Compound; Theory; Result
Ag(100)|MgO|NiO at −1.5% strain; our DFT code (r2SCAN); "work function 3.81 eV; ordering energy 113 meV; film's stress 0.315 N/m; work of separation 0.576 J/m²"
Ag(100)|NiO|NiO|NiO at +0.6% strain; PBE+U; "work function 3.63 eV; ordering energy 71.1 meV; film's stress -0.665 N/m; work of separation 0.482 J/m²"
strained MgO/NiO/MgO/Au(100) (ε = −1%); our DFT code (PBE); "work function 3.46 eV; ordering energy 207 meV; work of separation 0.496 J/m²"
Pd(100)|NiO|NiO|MgO at +2% strain; VASP (PBE+U); "work function 3.24 eV; ordering energy 61.1 meV; work of separation 0.821 J/m²"
Pt/Co3/Ag1 stack; Quantum ESPRESSO (ultrasoft); work function 4.63 eV
Au(100)|NiO|NiO|MnO at +0.6% strain; VASP (PBE+U); "work function 3.34 eV; ordering energy 49.8 meV; work of separation 0.402 J/m²"
Ag(100)|ZnO|NiO|ZnO at +0.7% strain; PBE+U; "work function 3.75 eV; ordering energy 66.5 meV; film's stress -1.85 N/m; work of separation 0.359 J/m²"
Mo(100)|MnO|MnO|MgO at −0.3% strain; our DFT code (r2SCAN); "work function 2.99 eV; ordering energy -66.9 meV; film's stress 4.57 N/m; work of separation 3.48 J/m²"